{"compound": "(0001) surface of β-Si3N4 terminated by F (6.0 nm⁻²) and NH (6.0 nm⁻²)", "system": "etch step (*N)2(*NH)SiF + HF(g) → (*N)(*NH)SiF2 + *NH (HF breaking the Si-N back bond (to *N)), lateral cell size: 1.50 nm²", "method": "r²SCAN+rVV10", "remark": "the product has a lower form", "outward supercell dipole with surface-bound products minus that of the starting surface [e Å]": 0.01}
{"compound": "H-terminated Si(110) (one H per surface Si atom)", "system": "etch step (*Si)(*SiH)2SiF + HF(g) + NH3(g) → (*SiH)2SiF2 + *SiH + NH3(g) (HF breaking the Si-Si back bond, with NH3 as the proton's relay), lateral cell size: 1.25 nm²", "method": "r²SCAN+rVV10", "change in supercell dipole along the outward surface normal, from the pre-reaction surface to the post-reaction surface free of gaseous products [e Å]": -0.15}
{"compound": "germanium (100) surface in the 2×1 reconstruction with one hydrogen atom at each end of every dimer", "system": "etch step (*Ge)2(*GeH)GeI + HI(g) → (*Ge)2GeI2 + *GeH2 (HI breaking the Ge-Ge dimer bond), lateral cell size: 1.28 nm²", "method": "r²SCAN+rVV10", "change in supercell dipole along the outward surface normal, from the pre-reaction surface to the post-reaction surface free of gaseous products [e Å]": 0.00}